Cu6ZnO8 in Fm-3m, Mg substituting for Zn, 1 in 4 by DFT-PBEsol -> DOS within ~0.4 eV of EF 0.465 states/eV per atom
zinc bismuth fluoride ZnBi₂F₁₂ in No. 2 by r2SCAN+D3(BJ)+SOC -> electron band mass 0.81 mₑ
Cu₂GaInPd₂Zr₂ in No. 115 by DFT-PBEsol -> average volume per atom 16.1 Å³ per atom
lanthanum hafnium antimonide La₃HfSb₅ in No. 193, point defect Zr_La, 1 out of 12 by r2SCAN+SOC (remark: doubtful: the average over energy may be far from the value at the Fermi level itself, and can even change the other way) -> DOS within ~0.4 eV of EF 0.282 states/eV per atom
chromium titanium niobium nitride CrTi₂NbN₄ in No. 160, neutral point defect V_N (next to 6 Ti), 32-atom simulation cell by DFT (r2SCAN) -> average outward displacement of the defect's nearest neighbors 0.059 Å, max. displacement of host atoms 0.108 Å
zirconium titanium tin sulfide Zr₂TiSnS₈ in No. 10 by r2SCAN+D3(BJ) -> lattice constant a 6.302 Å, unit-cell edge length b 3.603 Å, unit cell dimension c 11.62 Å
CaGeO₃ perovskite in No. 62 by r2SCANh -> theoretical maximum bandgap in the neighbourhood of the Fermi energy 3.824 eV, theoretical energy gap between occupied and unoccupied states 3.824 eV
iron silicide FeSi in No. 221, point defect Os_Fe, Os doping level: 3.12% by DFT-PBEsol (remark: doubtful) -> DOS within ~0.4 eV of EF 0.466 states/eV per atom